| Compound | System | Theory | Remark | Result |
|---|---|---|---|---|
| L21 Ni2ZrAl | r²SCAN geometry | r²SCAN | the lattice has imaginary phonons at 295 K in one or more functionals | resistivity–mean free path product, constant-λ approximation 9.51 ×10⁻¹⁶ Ω m² |
| HCO adsorbed on the (10-12) facet of NbSi2 with Si as the terminating layer | - | RPBE//rev-vdW-DF2 | the same calculation in rev-vdW-DF2 missed its lab check | energy of formation from CH4(g), H2O(g) and H2(g) 1.92 eV |